Within r²SCAN with a full core hole, an O atom (neighbours Zn at 2.03 Å (which has 5 O), In at 2.11 Å (5 O), In at 2.19 Å (6 O), Zn at 2.21 Å (5 O)) in amorphous InGaZnO4 (cooled at 3 K/ps) (defect-free, quenched sample 5, 1 eV broadening, energy scale calibrated to ZnO's measured peak) (remark: such values missed their lab check; a learned potential made the glass) is found to have an oxygen K-edge XAS onset (0.25 Mb cross-section threshold) of 531.27 eV, a centre of gravity of the oxygen K-edge X-ray absorption spectrum over 528–548 eV of 538.33 eV, an O K-edge XANES peak energy (peak 1 of 4) of 532.8 eV, an O K-edge XAS peak position (peak 2 of 4) of 535.6 eV, a position of the 3rd of 4 oxygen K-edge X-ray absorption peaks of 539.5 eV and a position of the 4th of 4 absorption peaks at the O K edge of 546.7 eV.